Computed values

ZnZrNb2O8 [P2], Ti on Nb's site, site 1c at 0.5 0.52 0 | r2SCAN with HSE06 band edges | zero-phonon transition energy for electron capture by the q = 0 defect 3.87 eV | lattice reorganization energy λ (e⁻ capture, initial q = 0) 0.95 eV | ⟨ħω⟩ (e⁻ capture, initial q = 0) 60 meV | lower bound on the Huang–Rhys factor S for electron capture in charge state 0 15.7 | classical barrier for nonradiative electron capture in the 0 charge state 2.25 eV | peak emission energy Eem for electron capture at charge 0 (if radiative) 2.92 eV
antifluorite potassium telluride(331) slab, K termination above Te, from the bulk band edges | hybrid DFT (HSE06) | IP 4.51 eV